Simulation summary

We ran HSE on InTaSe₄ (C2/m, No. 12) and found that its calculated smallest direct gap is 0.34 eV, its calculated electronic band gap Eg with SOC included is 0.15 eV and its calculated minimum direct band gap with spin-orbit coupling is 0.23 eV.